Computed values

a-In–Ga–Zn–O with cation ratio In:Ga:Zn = 4:1:1, O atom (bonded to 2 In and 1 Ga; 3.63 Å from the defect) at interstitial H (charge -1; as a hydroxyl; nearest metals In at 2.4 Å, In at 2.5 Å, In at 2.8 Å, In at 2.9 Å and In at 2.9 Å) by LAK on r2SCAN geometries (remark: such values missed their lab check; a learned potential made the glass; it may ionize in a larger cell; metals trap two of the electrons, and in HSE06 such forms are almost never as stable as charge +1; includes a lasting rearrangement of the glass) -> ¹⁷O C_Q 3.72 MHz
InGaZnO4 in the amorphous state, O atom (bonded to 3 Ga; 2.78 Å from the defect) at interstitial H (charge -1; as a hydroxyl; nearest metals Ga at 2.4 Å, Ga at 2.4 Å, Zn at 2.6 Å, Zn at 3.1 Å and Zn at 3.1 Å) by DFT-r2SCAN (remark: such values missed their lab check; a learned potential made the glass; metals trap two of the electrons, and in HSE06 such forms are almost never as stable as charge +1; includes a lasting rearrangement of the glass) -> ¹⁷O C_Q 6.24 MHz, quadrupolar asymmetry 0.40
amorphous In-Zn oxide (In:Zn = 2:1), O atom (bonded to 3 In and 1 Zn; 1.97 Å from the defect) at an O vacancy (charge +2; the missing O was bonded to 3 In and 1 Zn; nearest metals Zn at 1.9 Å, In at 2.1 Å, In at 2.4 Å, In at 2.9 Å and In at 3.3 Å) by DFT-r2SCAN (remark: such values missed their lab check; a learned potential made the glass; includes a lasting rearrangement of the glass) -> ¹⁷O C_Q -2.95 MHz, quadrupolar asymmetry 0.48
amorphous In-Ga-Zn oxide (In:Ga:Zn = 1:3:2), O atom (bonded to 1 Ga and 3 Zn; 3.46 Å from the defect) at interstitial H (charge -1; as a hydroxyl; nearest metals Ga at 2.4 Å, Zn at 2.6 Å, In at 2.9 Å, Zn at 3.0 Å and Zn at 3.0 Å) by DFT-r2SCAN (remark: such values missed their lab check; a learned potential made the glass; metals trap two of the electrons, and in HSE06 such forms are almost never as stable as charge +1; includes a lasting rearrangement of the glass) -> ¹⁷O C_Q 2.28 MHz, quadrupolar asymmetry 0.63
amorphous Ga-Zn oxide (Ga:Zn = 2:1), O atom (of a hydroxyl; neighbours Ga at 1.85 Å (which has 4 O), Ga at 1.97 Å (4 O); H at 0.984 Å; 0.98 Å from the defect) at interstitial H (charge -1; as a hydroxyl; nearest metals Ga at 2.5 Å, Ga at 2.5 Å, Zn at 2.9 Å, Ga at 3.0 Å and Ga at 3.2 Å) by HSE06 on r2SCAN geometries (remark: such values missed their lab check; a learned potential made the glass; metals trap two of the electrons, and in HSE06 such forms are almost never as stable as charge +1; includes a lasting rearrangement of the glass) -> ¹⁷O C_Q 7.11 MHz, quadrupolar asymmetry 0.72
a-In–Ga–Zn–O with cation ratio In:Ga:Zn = 3:1:2, O atom (bonded to 3 In and 1 Ga at 2.04 to 2.22 Å), defect-free, quenched sample 3 by HSE06 on r2SCAN geometries (remark: such values missed their lab check; a learned potential made the glass) -> ¹⁷O C_Q -2.26 MHz
amorphous ternary oxide containing gallium and zinc in a mole ratio of 1 to 5, O atom (bonded to 4 Zn; 3.38 Å from the defect) at interstitial H (charge +1; as a hydroxyl; nearest metals Zn at 2.4 Å, Zn at 2.5 Å, Zn at 2.5 Å, Zn at 2.6 Å and Zn at 2.6 Å) by DFT-r2SCAN (remark: such values missed their lab check; a learned potential made the glass) -> ¹⁷O C_Q -1.99 MHz, quadrupolar asymmetry 0.62
amorphous In-Ga-Zn oxide (In:Ga:Zn = 1:1:4), O atom (bonded to 2 In and 1 Zn; 3.99 Å from the defect) at an O vacancy (charge +2; the missing O was bonded to 1 In and 3 Zn; nearest metals In at 2.0 Å, Zn at 2.4 Å, Zn at 2.4 Å, Zn at 2.5 Å and Zn at 3.1 Å) by HSE06 on r2SCAN geometries (remark: such values missed their lab check; a learned potential made the glass) -> ¹⁷O C_Q 4.81 MHz
a-In–Ga–Zn–O with cation ratio In:Ga:Zn = 1:2:1, O atom (bonded to 3 In and 1 Ga at 2.06 to 2.37 Å), defect-free, quenched sample 4 by r2SCAN with semicore states (remark: such values missed their lab check; a learned potential made the glass) -> ¹⁷O C_Q -2.96 MHz
a-In–Ga–Zn–O with cation ratio In:Ga:Zn = 1:3:6, O atom (bonded to 1 Ga and 2 Zn at 1.83 to 1.94 Å), defect-free, quenched sample 1 by r2SCAN with semicore states (remark: such values missed their lab check; a learned potential made the glass; the sign means little, as η is near 1) -> ¹⁷O C_Q -4.54 MHz
amorphous ternary oxide containing gallium and zinc in a mole ratio of 5 to 1, O atom (bonded to 3 Ga at 1.84 to 1.88 Å), defect-free, quenched sample 2 by DFT-r2SCAN (remark: such values missed their lab check; a learned potential made the glass) -> ¹⁷O C_Q 5.10 MHz, quadrupolar asymmetry 0.27
a-In–Ga–Zn–O with cation ratio In:Ga:Zn = 5:1:6, O atom (bonded to 2 In and 1 Ga; 3.64 Å from the defect) at interstitial H (charge -1; as a hydroxyl; nearest metals Zn at 2.5 Å, In at 2.6 Å, In at 2.6 Å, Ga at 2.7 Å and Zn at 2.9 Å) by DFT-r2SCAN (remark: such values missed their lab check; a learned potential made the glass; it may ionize in a larger cell; metals trap two of the electrons, and in HSE06 such forms are almost never as stable as charge +1) -> ¹⁷O C_Q 4.67 MHz, quadrupolar asymmetry 0.32
a-In–Ga–Zn–O with cation ratio In:Ga:Zn = 2:1:1, O atom (bonded to 1 In, 1 Ga and 1 Zn; 2.84 Å from the defect) at an O vacancy (charge 0; the missing O was bonded to 1 In, 1 Ga and 1 Zn; nearest metals Ga at 1.5 Å, In at 1.7 Å, Zn at 2.0 Å, Ga at 3.1 Å and Zn at 3.5 Å) by HSE06 on r2SCAN geometries (remark: such values missed their lab check; a learned potential made the glass) -> ¹⁷O C_Q 6.50 MHz
a-In–Ga–Zn–O with cation ratio In:Ga:Zn = 4:2:3, O atom (bonded to 2 In and 2 Zn; 3.02 Å from the defect) at an O vacancy (charge +2; the missing O was bonded to 1 In, 1 Ga and 1 Zn; nearest metals Zn at 2.1 Å, Ga at 2.4 Å, In at 2.5 Å, In at 3.0 Å and Zn at 3.0 Å) by DFT-r2SCAN (remark: such values missed their lab check; a learned potential made the glass; the sign means little, as η is near 1) -> ¹⁷O C_Q 2.42 MHz, quadrupolar asymmetry 0.97
amorphous In-Zn oxide (In:Zn = 5:1), O atom (bonded to 3 In at 2.07 to 2.11 Å), defect-free, quenched sample 1 by DFT-r2SCAN (remark: such values missed their lab check; a learned potential made the glass) -> ¹⁷O C_Q 7.89 MHz, quadrupolar asymmetry 0.30
amorphous ternary oxide containing indium and zinc in a mole ratio of 1 to 3, O atom (bonded to 1 In and 3 Zn; 3.33 Å from the defect) at interstitial H (charge -1; as a hydroxyl; nearest metals Zn at 2.2 Å, Zn at 2.4 Å, Zn at 2.4 Å, Zn at 2.4 Å and Zn at 2.4 Å) by HSE06 on r2SCAN geometries (remark: such values missed their lab check; a learned potential made the glass; it may ionize in a larger cell; metals trap two of the electrons, and in HSE06 such forms are almost never as stable as charge +1) -> ¹⁷O C_Q 1.55 MHz
In2O3 in the amorphous state, O atom (bonded to 4 In; 2.22 Å from the defect) at interstitial H (charge -1; as a hydroxyl; nearest metals In at 2.5 Å, In at 2.5 Å, In at 2.6 Å, In at 2.8 Å and In at 2.8 Å) by DFT-r2SCAN (remark: such values missed their lab check; a learned potential made the glass; it may ionize in a larger cell; metals trap two of the electrons, and in HSE06 such forms are almost never as stable as charge +1; includes a lasting rearrangement of the glass; the sign means little, as η is near 1) -> ¹⁷O C_Q 1.15 MHz, quadrupolar asymmetry 0.99
amorphous In-Ga oxide (In:Ga = 1:5), O atom (bonded to 3 Ga at 1.86 to 1.93 Å) (the higher in coupling of 2 such), defect-free, quenched sample 1 by DFT-r2SCAN (remark: such values missed their lab check; a learned potential made the glass) -> ¹⁷O C_Q 6.12 MHz, quadrupolar asymmetry 0.16
amorphous In-Zn oxide (In:Zn = 1:1), O atom (bonded to 1 In and 2 Zn at 1.87 to 2.06 Å), defect-free, quenched sample 1 by DFT-r2SCAN (remark: such values missed their lab check; a learned potential made the glass) -> ¹⁷O C_Q 3.89 MHz, quadrupolar asymmetry 0.15
amorphous ternary oxide containing indium and gallium in a mole ratio of 1 to 1, O atom (bonded to 2 In and 1 Ga; to 1 In and 2 Ga without the defect; 3.83 Å from the defect) at an O vacancy (charge 0; the missing O was bonded to 1 In and 2 Ga; nearest metals Ga at 1.7 Å, Ga at 1.7 Å, In at 2.5 Å, In at 2.9 Å and Ga at 3.2 Å) by HSE06 on r2SCAN geometries (remark: such values missed their lab check; a learned potential made the glass) -> ¹⁷O C_Q 4.64 MHz
a-In–Ga–Zn–O with cation ratio In:Ga:Zn = 2:2:1, O atom (bonded to 2 In and 1 Ga; 2.94 Å from the defect) at interstitial H (charge -1; as H on metal; nearest metals Ga at 1.5 Å, Ga at 2.5 Å, In at 2.6 Å, In at 3.0 Å and In at 3.1 Å) by HSE06 on r2SCAN geometries (remark: such values missed their lab check; a learned potential made the glass; usually not the lowest form at this charge; includes a lasting rearrangement of the glass) -> ¹⁷O C_Q 4.95 MHz
a-In–Ga–Zn–O with cation ratio In:Ga:Zn = 2:1:3, O atom (bonded to 4 In at 2.03 to 2.35 Å), defect-free, quenched sample 2 by LAK on r2SCAN geometries (remark: such values missed their lab check; a learned potential made the glass) -> ¹⁷O C_Q -1.50 MHz
amorphous ternary oxide containing indium and gallium in a mole ratio of 2 to 1, O atom (bonded to 3 In at 2.08 to 2.26 Å), defect-free, quenched sample 2 by LAK on r2SCAN geometries (remark: such values missed their lab check; a learned potential made the glass) -> ¹⁷O C_Q 4.92 MHz
a-In–Ga–Zn–O with cation ratio In:Ga:Zn = 3:2:1, O atom (bonded to 1 In and 2 Ga; to 2 In and 2 Ga without the defect; 1.96 Å from the defect) at interstitial H (charge -1; as a hydroxyl; nearest metals Zn at 2.5 Å, Ga at 2.5 Å, In at 2.7 Å, In at 2.8 Å and Ga at 3.0 Å) by LAK on r2SCAN geometries (remark: such values missed their lab check; a learned potential made the glass; metals trap two of the electrons, and in HSE06 such forms are almost never as stable as charge +1; the sign means little, as η is near 1) -> ¹⁷O C_Q -2.61 MHz